Q: What does HISS give for MgSc2Co in P4/mmm?
A: The electronic density of states near the Fermi level (within about 0.2 eV) is 0.237 states/eV per atom, the spin polarization ratio near the Fermi energy is 86.81 % and the highest spin magnetic moment among all atomic sites is 1.656 Bohr magnetons.

Task: estimate the rev-vdW-DF2 result for HfSTe in P2₁/m, monoclinic.
Answer: electronic density of states near the Fermi level (within about 0.2 eV) 0.128 states/eV per atom